DFT results

## ZrNiGe (space group P4/nmm), at 10 GPa
PBEsol results
average DOS within approximately ±0.2 eV of the Fermi level: 0.492 states/eV per atom

## orthorhombic PdGe
LAK results
average DOS within approximately ±0.2 eV of the Fermi level: 0.225 states/eV per atom

## hexagonal Ti6CoGa2 (space group P-62m)
PBEsol results
average DOS within approximately ±0.2 eV of the Fermi level: 1.290 states/eV per atom

## hcp Fe (space group P63/mmc), under uniaxial strain of +3% in the [1-100] direction
r²SCAN results
average DOS within approximately ±0.2 eV of the Fermi level: 1.167 states/eV per atom
average Fermi velocity: 3.656 10⁵ m/s
E_strained − E_unstrained: 13.76 meV per atom
tension-positive uniaxial stress: 14.23 GPa